Calculated properties

Hf2Rh3Al in P-3m1, #164
functional: r²SCAN
reflectance dip wavelength: 520 nm
dip reflectance: 38 %

SrCaAgZn in Amm2, #38
functional: r²SCAN
reflectance dip wavelength: 480 nm
dip reflectance: 60 %

Pd2AgSi4 in R-3m, #166
functional: r²SCAN
reflectance dip wavelength: 400 nm
dip reflectance: 44 %

Hf3Pd5 in P4/mmm, #123
functional: r²SCAN
reflectance dip wavelength: 560 nm
dip reflectance: 35 %

La2Pt4Ga3P in P-4m2, #115
functional: r²SCAN
reflectance dip wavelength: 570 nm
dip reflectance: 45 %

Sc2ZrN3 in P-3m1
functional: r²SCAN
reflectance dip wavelength: 570 nm
dip reflectance: 3 %

FrInTe in Cmcm, #63
functional: r2SCAN+rVV10
reflectance dip wavelength: 660 nm
dip reflectance: 20 %

Ca9Bi3N2 in P-3m1, #164
functional: r2SCAN+rVV10
reflectance dip wavelength: 610 nm
dip reflectance: 17 %

BaMgTl in P4/nmm, #129
functional: r²SCAN
reflectance dip wavelength: 500 nm
dip reflectance: 39 %

Cu2GaAl2 in Pmmn, #59
functional: r²SCAN
reflectance dip wavelength: 700 nm
dip reflectance: 57 %

GdTe in Fm-3m
functional: r2SCAN+rVV10
reflectance dip wavelength: 470 nm
dip reflectance: 11 %

Ba5Ga5Ge in P-6m2, #187
functional: r²SCAN
reflectance dip wavelength: 480 nm
dip reflectance: 46 %

HfIn2 in Cmcm, #63
functional: r²SCAN
reflectance dip wavelength: 660 nm
dip reflectance: 53 %

Zr2TaSe6 in C2/m
functional: r2SCAN+rVV10
reflectance dip wavelength: 400 nm
dip reflectance: 19 %

GaHf4S8 in F-43m, #216
functional: r²SCAN
reflectance dip wavelength: 720 nm
dip reflectance: 5 %

Ti2Au6Zn in C2/m, #12
functional: r²SCAN
reflectance dip wavelength: 550 nm
dip reflectance: 49 %